Simulation summary

Crystal; Space group; Case; Functional; Remark; Result; observed
ordered Ta₀.₅Nb₀.₅N; P4/mmm; -; DFT-PBE; doubtful; N(E) within ~0.2 eV of EF 0.468 states/eV per atom; -
SnIn₂Ag₃Au₃; P3m1; -; DFT-PBE; -; N(E) within ~0.2 eV of EF 0.369 states/eV per atom; -
nickel; -; -; DFT-PBEsol; -; "N(E) within ~0.2 eV of EF 1.708 states/eV per atom; Fermi velocity averaged over the Fermi surface 2.819 10⁵ m/s; spin polarisation near the Fermi level -79.49 %; maximum atom-resolved spin moment 0.705 μ_B"; ordered moment 0.6 μB (fcc, for Ni, 0 K, neutron diffraction)
monoclinic tricobalt tetraselenide; -; -; DFT-PBEsol; -; "N(E) within ~0.2 eV of EF 0.794 states/eV per atom; spin polarisation near the Fermi level -9.60 %; maximum atom-resolved spin moment 0.162 μ_B"; -
CdCr₆Ge; Pm3̄; +1.6% equibiaxial strain in (001); SCAN; -; N(E) within ~0.2 eV of EF 0.658 states/eV per atom; -
Fe₂YSi₂; I4/mmm; +2% equibiaxial strain in (001); WC; -; N(E) within ~0.2 eV of EF 0.801 states/eV per atom; -
Co2VSi; Fm-3m; -; DFT-PBE; -; "N(E) within ~0.2 eV of EF 0.879 states/eV per atom; Fermi velocity averaged over the Fermi surface 1.977 10⁵ m/s; spin polarisation near the Fermi level 56.84 %; maximum atom-resolved spin moment 1.058 μ_B"; -
ordered Nb₀.₅Ta₀.₅; Cmmm; -; DFT-PBE; -; "N(E) within ~0.2 eV of EF 1.442 states/eV per atom; Fermi velocity averaged over the Fermi surface 5.180 10⁵ m/s"; -
CuMo3; R-3m; -; LAK; -; N(E) within ~0.2 eV of EF 0.769 states/eV per atom; -
AuLuGe; P6₃mc; under uniaxial strain of +1.5% in the [112̄0] direction; MS2; doubtful; N(E) within ~0.2 eV of EF 0.143 states/eV per atom; -
Ir2Pd; I4/mmm; -1.6% biaxial strain in the (001) plane; PBE+SOC; -; "N(E) within ~0.2 eV of EF 1.208 states/eV per atom; Fermi velocity averaged over the Fermi surface 3.799 10⁵ m/s"; -
Mo₂WC₃; P6̄m2; -; DFT (LDA); -; N(E) within ~0.2 eV of EF 0.201 states/eV per atom; -
Al₃AuCo; P3m1; under uniaxial strain of +1% in the [0001] direction; DFT-PBE; -; N(E) within ~0.2 eV of EF 0.228 states/eV per atom; -
NiAsTe; Immm; -; DFT-PBE; -; N(E) within ~0.2 eV of EF 0.596 states/eV per atom; -
cubic Laves phase YCo2; Fd-3m; -; DFT-PBEsol; -; "N(E) within ~0.2 eV of EF 1.275 states/eV per atom; spin polarisation near the Fermi level -45.41 %; maximum atom-resolved spin moment 0.988 μ_B"; -
Na2NiGeO4; P-3m1; -; DFT-PBE; -; "N(E) within ~0.2 eV of EF 0.506 states/eV per atom; spin polarisation near the Fermi level 28.93 %; maximum atom-resolved spin moment 0.669 μ_B"; -
Ni₃Pt₃GeSi₂; Pm; -; r2SCAN+rVV10; -; N(E) within ~0.2 eV of EF 0.228 states/eV per atom; -
FeLiP; P4/nmm; -; DFT-r2SCAN; -; N(E) within ~0.2 eV of EF 0.483 states/eV per atom; -
shandite-type Sn₂Ni₃S₂; R3̄m; -; DFT-r2SCAN; -; N(E) within ~0.2 eV of EF 0.431 states/eV per atom; -
Ni₂OSBr₂; Pmm2; -; revTPSS; -; "N(E) within ~0.2 eV of EF 0.403 states/eV per atom; spin polarisation near the Fermi level 19.28 %; maximum atom-resolved spin moment 0.597 μ_B"; -
SnNi₄Hf; F4̄3m; -1% equibiaxial strain in (001); DFT-r2SCAN; -; "N(E) within ~0.2 eV of EF 0.807 states/eV per atom; strain energy 2.281 meV/atom; ⟨σ∥⟩ (tension positive) -2.650 GPa"; -
TiZr₃HfN₅; Cm; -; rVV10; -; N(E) within ~0.2 eV of EF 0.367 states/eV per atom; -
AgNb; Pm3̄m; -; rSCAN; -; "N(E) within ~0.2 eV of EF 0.736 states/eV per atom; Fermi velocity averaged over the Fermi surface 3.541 10⁵ m/s"; -
SrNb2C2; P2/m; -2% biaxial strain in the (010) plane; DFT-PBEsol; -; "N(E) within ~0.2 eV of EF 0.468 states/eV per atom; strain energy 12.22 meV/atom; ⟨σ∥⟩ (tension positive) -6.006 GPa"; -